Crystal; Space group; System; Functional; Remark; Result
PdRh17V36C18; P-6m2; -; r2SCAN; -; volume 11.4 Å3/atom
RuGe2; C2/m; -; PBEsol; -; "theoretical density 8.90 g/cm^3; energy relative to the most stable decomposition products 12 meV per atom; DOS at EF 0.23 per eV per atom"
Ruddlesden-Popper Sr2HfO4; I4/mmm; -; HSE06; -; theoretical Eg 5.27 eV
RuV3Zr2; P63/mmc; -; r2SCAN; -; volume 16.5 Å3/atom
wurtzite InP; P63mc; Pd on In's site; the study of a defect (r²SCAN, against HSE06's band edges); -; ΔHf of the defect at EF = E_VBM + Eg/2 in its most favorable growth limit 2.49 eV
BiGa2P; I-42d; -; r2SCAN; -; "theoretical density 6.22 g/cm^3; energy relative to the most stable decomposition products 60 meV per atom; cohesive energy per atom 3.05 eV atom⁻¹"
Bi2SnLa4; I-42d; -; r²SCAN+rVV10; 30% if the elements aren't told apart; fractional area of the dominant set of symmetry-equivalent faces on the Wulff polyhedron 18 %
InEu3O(211) surface; Pm-3m; -; r²SCAN+rVV10; -; specific surface energy 0.96 J/m²